{"compound": "gaseous InH2Et", "system": "name: ethyldihydridoindium", "method": "ωB97M-V without VV10//ωB97X-D3(BJ)", "remark": "not checked against measurements", "mean static electronic polarisability [Å^3]": 9.76}